Calculated properties

1. CF$_{3}$/α-Al$_{2}$O$_{3}$(0001) (clean surface), adsorbed as the whole molecule, 0.73 per square nanometre: rev-vdW-DF2//r2SCAN+rVV10 (remark: not checked against measurements) E$_{ads}$ (negative for stable adsorption) -0.31 eV
2. amorphous SiO$_{2}$ with 4.1×10¹⁴ OH/cm², reaction O-H* + O-Si(nPr)(OMe)2* → (O)2Si(nPr)(OMe)* + MeOH (later ligand exchange; following O-H* + Si(nPr)(OMe)3 → O-Si(nPr)(OMe)2* + MeOH; the grafted Si is bonded to one O of the surface), lateral cell area of 1.45 nm²: HSE06-D3(BJ)//r2SCAN+rVV10 (remark: not checked against measurements; one patch of a glass that a learned potential made) reaction energy to the separated products 0.75 eV, reaction energy to the adsorbed products, before desorption 0.40 eV, desorption energy of the gaseous product 0.35 eV
3. CF3 adsorbed on bare RuAl(110), coverage 1.00 per nm², reacted: split into CF (on Ru) and 2 × F (on Al and Ru), 2 C-F bonds opened: rev-vdW-DF2 (remark: the same calculation in r2SCAN+rVV10 missed its lab check; other products may be lower) reactive adsorption energy from the gas (negative if exothermic) -4.06 eV
4. a single Mo adatom on bare NiSi(010), in the setting Pnma, whose b is the shortest axis: r2SCAN+rVV10 (remark: the thin slab distorts; the surface is metastable, as it has a lower form) nearest-neighbour distance to Si at the preferred adsorption site 2.41 angstrom, elevation above the unadsorbed surface's outermost atom at the energetically lowest site 0.70 angstrom, atoms-in-molecules (AIM) charge at the lowest-energy site 0.27 e, adatom local spin magnetic moment, magnitude, by Hirshfeld analysis at the energetically most favourable site 0.61 Bohr magnetons